Calculated properties

the study of a defect (r2SCAN, against HSE06's band edges) run on Sr2ZrGeO6 in I4/m, interstitial Cu finished: mid-gap defect formation energy in the most favourable chemical-potential limit = 4.29 eV, copper interstitial defect formation energy relative to the pure element, with the Fermi level at midgap = 4.29 eV
the study of a defect (r2SCAN+rVV10, against HSE06's band edges, with one trapped carrier's self-interaction removed) run on Hf2O5Sn in #14, Sc-for-Hf substitution finished: mid-gap defect formation energy in the most favourable chemical-potential limit = 0.56 eV
the study of a defect (r2SCAN, against HSE06's band edges, with one trapped carrier's self-interaction removed) run on S17Zn16 in #5, interstitial H atom finished: mid-gap defect formation energy in the most favourable chemical-potential limit = 1.34 eV
the study of a defect (r2SCAN, against HSE06's band edges) run on MgAlBO4 in Pnma, N on O's site finished: mid-gap defect formation energy in the most favourable chemical-potential limit = 1.74 eV
the study of a defect (r2SCAN, against HSE06's band edges, with one trapped carrier's self-interaction removed) run on HP3-silicon disulfide, Al-for-Si substitution finished: mid-gap defect formation energy in the most favourable chemical-potential limit = -0.02 eV
the study of a defect (r2SCAN, against HSE06's band edges) run on TiGe2O6 in P42/mnm, interstitial F finished: mid-gap defect formation energy in the most favourable chemical-potential limit = 4.07 eV, fluorine interstitial defect formation energy relative to the pure element, with the Fermi level at midgap = 1.38 eV
the study of a defect (r2SCAN, against HSE06's band edges, with one trapped carrier's self-interaction removed) run on AgAl4Cu3O8 in #166, N-for-O substitution finished: mid-gap defect formation energy in the most favourable chemical-potential limit = 3.85 eV
the study of a defect (r2SCAN+rVV10, against HSE06's band edges) run on CuInTe2 in I-42d, interstitial H finished: mid-gap defect formation energy in the most favourable chemical-potential limit = 1.98 eV
the study of a defect (r2SCAN+rVV10, against HSE06's band edges) run on ordered In0.2Al0.8Sb0.8As0.2 in #160, interstitial H atom finished: mid-gap defect formation energy in the most favourable chemical-potential limit = 1.84 eV
the study of a defect (r2SCAN+rVV10, against HSE06's band edges) run on BiIMg2 in #122, interstitial H atom finished: mid-gap defect formation energy in the most favourable chemical-potential limit = 1.16 eV
the study of a defect (r2SCAN, against HSE06's band edges) run on Al2Be2O5 in #20, interstitial Cu atom finished: mid-gap defect formation energy in the most favourable chemical-potential limit = 4.93 eV, copper interstitial defect formation energy relative to the pure element, with the Fermi level at midgap = 4.93 eV
the study of a defect (r2SCAN+rVV10, against HSE06's band edges, with one trapped carrier's self-interaction removed) run on ordered Ba2PtHf0.5Ti0.5O6 in #160, K-for-Ba substitution finished: mid-gap defect formation energy in the most favourable chemical-potential limit = -0.62 eV
the study of a defect (r2SCAN, against HSE06's band edges, with one trapped carrier's self-interaction removed) run on ordered ZnTe0.8Se0.2 in #4, Sb-for-Te substitution finished: mid-gap defect formation energy in the most favourable chemical-potential limit = 0.19 eV
the study of a defect (r2SCAN, against HSE06's band edges) run on Cd10Cu4Ga5LiS20 in #3, In-for-Cd substitution finished: mid-gap defect formation energy in the most favourable chemical-potential limit = -0.08 eV